Calculated properties

According to HSE, a neutral selenium antisite on the tellurium site (SeTe) (site 5 of 5) in a sheet of In₂Ga₄Te₅Se (36 atoms/cell) has a theoretical widest gap near the Fermi level of 2.178 eV and a theoretical gap between filled and empty levels of 2.178 eV.
According to HSE, an antimony substitutional on arsenic (SbAs) in a sheet of AsP (1 in every 16 substituted) has a theoretical widest gap near the Fermi level of 2.418 eV and a theoretical gap between filled and empty levels of 2.418 eV.
According to HSE, a (112̄0)-oriented surface of KBiSSe [R3m] (film 4.2 angstroms in thickness) has a theoretical band gap of 2.9 eV.
According to r²SCAN-L, Sr₂GaSbP [P2₁/m] (remark: doubtful: it includes the strain energy of another functional's geometry) has a formation energy of -0.9 eV/atom.
At the GGA-PBEsol level, an iron substitutional on platinum (FePt) in L12 TiPt₃ [Pm3̄m] (1 in every 24 substituted) shows a substitution energy of 0.6 eV.
At the GGA-PBEsol level, a neutral Li interstitial in LiSnS2 [R-3m] (28-atom cell) shows a density of states within about 0.4 eV of the Fermi level of 0.289 states/eV per atom.
At the SOGGA level, TaW₃Mo [Fmm2] shows a volume of 16 Å³/atom.
At the r²SCAN level, ordered SnSe₀.₅Te₀.₅ [Pmm2] shows a lattice constant a of 4.354 Å, a lattice constant b of 6.208 Å, a lattice constant c of 4.526 Å, a density of 6.027 g/cm³, a mean distance to the nearest neighbour of 2.944 Å and a mean distance from Sn to its 6 nearest neighbours of 3.138 Å.
At the GGA-PBEsol level, Cu₂GeSeTe₂ [Imm2] shows a density of states within about 0.2 eV of the Fermi level of 0.249 states/eV per atom.
At the GGA-PBEsol level, YAu [P21/m] shows a density of states within about 0.4 eV of the Fermi level of 0.708 states/eV per atom.
According to GGA-PBEsol, Cd substituting for Sn in ScAgSn [P63mc] (1 in 12) has a substitution energy of 1.2 eV.
At the HSE level, ordered Sr₀.₈Ca₀.₂O [I4/m] shows a lattice constant a of 8.038 Å, a lattice constant c of 5.096 Å, a density of 4.747 g/cm³, a mean distance to the nearest neighbour of 2.491 Å and a shortest distance between two atoms of 2.455 Å.
At the vdW-DF-C09 level, a (100)-oriented surface of tritin tetraoxide [Pbam] (film 10.9 angstroms in thickness) shows an electron affinity of 4.3 eV.
At the r²SCAN level, O substituting for C (4-fold site) in Zr2Al2Si2C5 [R-3m] (1 in 15) shows a lattice constant a of 3.262 Å, a lattice constant c of 41.48 Å, a mean distance from the doped site to its 4 nearest neighbours of 1.967 Å and a change in volume per atom of 0.966 %.
According to r²SCAN+rVV10, a sheet of ZrTi2Te6 [P-31m] (1 layer) has a mean distance to the nearest neighbour of 2.799 Å, a height between the outermost atoms of 3.454 Å and a lattice constant a of 6.685 Å.
According to PBEsol+U+D3(BJ)-ATM, KSmPdO₃ [C2/m] has a magnetic moment of 0.8 μB/atom.
According to rVV10, a gold substitutional on tin (AuSn) in Sn₂ZrF₈ [C2/m] (1 in every 6 substituted) has a net spin moment of the cell of 1 μB and a largest spin moment on one atom of 0.391 μB.
At the SevenNet-l3i5 (machine-learned potential) level, a vanadium substitutional on titanium (site 3 of 3) in Cr₂Ti₃CN₄ [R3m] (1 in every 12 substituted) shows a substitution energy of 0.9 eV.
At the HSE level, a neutral Ti vacancy in HfTi3C2 [P-3m1] (36-atom cell, from the pure elements) (remark: doubtful: it includes the strain energy of another functional's geometry) shows a formation energy of 4.6 eV.
At the SevenNet-l3i5 (machine-learned potential) level, a (001)-oriented surface of Ta₃GeSi₅ [C2] (film 19.8 angstroms in thickness) shows a surface energy of 1.7 J/m2.
According to rMS-RPBEl, Cd substituting for Sb (9-fold site) in Ti2SiSb3 [P-4m2] (1 in 12) (remark: doubtful: the average over energy may be far from the value at the Fermi level itself, and can even change the other way) has a density of states within about 0.4 eV of the Fermi level of 0.459 states/eV per atom.
According to HSE, a tantalum substitutional on aluminum (TaAl) in WAlO₄ [C2/m] (1 in every 6 substituted) has a theoretical widest gap near the Fermi level of 1.741 eV and a theoretical gap between filled and empty levels of 0.000 eV.
According to SOGGA11, BaGeP2 [I-42d] has a volume of 26 Å³/atom.
At the HSE level, La₃GaO [P4/mmm] shows a theoretical band gap of 0.0 eV.